Computed values

## α-Al$_{2}$O$_{3}$, Ge dopant on an Al site neighboring an interstitial H atom, charge +1, spin 1/2, about C1 symmetry, nucleus: O with 3 Al at 1.85 to 1.96 Å and 1 Ge at 2.14 Å, 2.14 Å from the atom with the most spin
r²SCAN on HSE06 geometries results
remark: this charge is never the stable one
¹⁷O quadrupole coupling constant: 2.23 MHz
Voronoi spin population of the atom: 0.085 electrons

## monoclinic HfO2 (space group P21/c), Fe on Hf's site, charge +1, spin 5/2, about C1 symmetry, nucleus: O with 1 Fe at 2.21 Å and 2 Hf at 2.21 to 2.25 Å, 2.21 Å from the atom with the most spin
r²SCAN on HSE06 geometries results
¹⁷O quadrupole coupling constant: -12.9 MHz
Voronoi spin population of the atom: 0.874 electrons